DFT results

rev-vdW-DF2 run on CCHCHC(CH)CHC* → CCHCHC(C)CHC* + H* on Ru(0001) finished: C-H distance in the transition state (breaking bond) = 1.61 Å, magnitude of the transition state's imaginary frequency (rigid slab) = 806 cm-1, net Bader charge on the adsorbate in the transition state = -1.41 e, zero-point correction to the forward barrier = -0.10 eV